Computed values

PdTeBr2 [P-1] was studied in r2SCAN+rVV10, where its modulus of rigidity equals 12 GPa and its Young's modulus equals 31 GPa.
YAlSe3 [R3m] was studied in r2SCAN+rVV10, where its modulus of rigidity equals 22 GPa and its Young's modulus equals 56 GPa.
CuMg14CdO16 [Pmmm] was studied in r2SCAN+U, where its modulus of rigidity equals 116 GPa and its Young's modulus equals 282 GPa.
Within r2SCAN+rVV10, Hg4SeS3 [P3_221] is found to have a modulus of rigidity of 14 GPa and a Young's modulus of 36 GPa.
Within DFT (r2SCAN), CaNi2Al [Pmma] is found to have a modulus of rigidity of 37 GPa and a Young's modulus of 95 GPa.
Zr6ON2 [Pnnm] was studied in DFT (r2SCAN), where its modulus of rigidity equals 93 GPa and its Young's modulus equals 235 GPa.
CaPbTe2 [R-3m] was studied in DFT (r2SCAN), where its modulus of rigidity equals 25 GPa and its Young's modulus equals 61 GPa.
Within DFT (r2SCAN), CeRu3B2 [P6/mmm] is found to have a modulus of rigidity of 111 GPa and a Young's modulus of 289 GPa.
Sm2MgSe4 [Fd-3m] was studied in DFT (r2SCAN), where its modulus of rigidity equals 20 GPa and its Young's modulus equals 54 GPa.
ZnB2C8N8 [P-3m1] was studied in r2SCAN+rVV10, where its modulus of rigidity equals 8 GPa and its Young's modulus equals 22 GPa.
MnPd2 [Pnma] was studied in DFT (r2SCAN), where its modulus of rigidity equals 61 GPa and its Young's modulus equals 161 GPa.
Within r2SCAN+rVV10, Cs6Hg4Cd [P6_3mc] is found to have a modulus of rigidity of 2 GPa and a Young's modulus of 6 GPa.
Within r2SCAN+rVV10, K2In2Te3 [C2/m] is found to have a modulus of rigidity of 12 GPa and a Young's modulus of 30 GPa.
CuHgTeI [Pmma] was studied in DFT (r2SCAN), where its modulus of rigidity equals 11 GPa and its Young's modulus equals 30 GPa.
Within DFT (r2SCAN), Ag2S3 [Fdd2] is found to have a modulus of rigidity of 8 GPa and a Young's modulus of 21 GPa.
Lu2Sn2O7 [Fd-3m] was studied in DFT (r2SCAN), where its modulus of rigidity equals 105 GPa.
Sc4SiS2 [Cmc2_1] was studied in DFT (r2SCAN), where its modulus of rigidity equals 47 GPa and its Young's modulus equals 119 GPa.
Within r2SCAN+rVV10, InSb3Te6 [P2_1/m] is found to have a modulus of rigidity of 15 GPa and a Young's modulus of 38 GPa.
Ni2MnTe3 [P6_3/mmc] was studied in r2SCAN+rVV10, where its modulus of rigidity equals 31 GPa and its Young's modulus equals 80 GPa.
Within DFT (r2SCAN), Cd2Si2AsP3 [C2] is found to have a modulus of rigidity of 40 GPa and a Young's modulus of 104 GPa.
YTi4N6 [Cmcm] was studied in DFT (r2SCAN), where its modulus of rigidity equals 159.2 GPa and its Young's modulus equals 391 GPa.
Within DFT (r2SCAN), LiPtIn4 [I4/mcm] is found to have a modulus of rigidity of 18 GPa and a Young's modulus of 50 GPa.
Within r2SCAN+rVV10, pyrite-type CdS2 is found to have a modulus of rigidity of 28 GPa and a Young's modulus of 73 GPa.
Within DFT (r2SCAN), Ir3Au [R-3m] is found to have a modulus of rigidity of 123 GPa and a Young's modulus of 325 GPa.